Computed values

Ir(111) surface with a 1/4 ML (2×2) oxygen overlayer in fcc hollow sites, surface Ir atom (bonded to 9 Ir, and to Ga of the adsorbate; 1.2 Å below the adsorbate-free surface's top heavy atom; one of 2 alike) beside reacted GaEt3 (split into C2H5Ga (on Ir and O), C2H5 (on O) and C2H5 (on Ir)), at a coverage of 0.98/nm² / RPBE ΔSCF on r2SCAN+rVV10 geometries (remark: its lab check passed, but had no case like this; other products may be lower) / core-level Ir 4f7/2 binding energy (from the Fermi level, calibrated to one measured line) 60.43 eV / core-level Ir 4f7/2 binding-energy shift (relative to the substrate's own line) -0.37 eV